DFT results

| Compound | Space group | Functional | Result |
|---|---|---|---|
| Be2Ge2P3Sb | C2 | r²SCAN | ρ 4.079 g/cm3; mean nearest-neighbour distance 2.247 angstrom; lattice parameter a 11.97 angstrom; b-axis length 5.357 angstrom; cell length c 5.362 angstrom; β (conventional cell) 116.5 ° |
| AlTa4W5 | P4/mmm | r²SCAN | ρ 16.73 g/cm3; mean nearest-neighbour distance 2.770 angstrom; lattice parameter a 3.281 angstrom; cell length c 15.41 angstrom; mean bond length between the Al site and its 8 nearest neighbours 2.688 angstrom |